Calculated properties

DFT (r2SCAN) predicts that a rhombohedral Ac$_2$PdAs$_2$(01$\bar{1}$5) slab in R3m has a surface formation energy of 0.77 J/m^2.
DFT (r2SCAN) predicts that EuTiN2 in Pmmn has a ΔE$_f$ of -1.66 eV/atom.
DFT (r2SCAN) predicts that tetragonal Cs$_3$Pb$_2$F$_{11}$ in I4/mmm has a crystal density of 4.71 g/cm^3, an E$_{hull}$ (compound itself excluded from the hull) of 18 meV/atom and a crystal binding energy relative to isolated atoms of 3.63 eV/atom.
the study of doping limits (r2SCAN+rVV10, against HSE06's band edges) predicts that Zn2GeSe4 in I-4 has a p-type Fermi-level pinning energy above the valence-band maximum of 0.28 eV, an n-type pinning energy below the CBM of 0.28 eV and a lower of the n-type and p-type doping limits of 0.28 eV.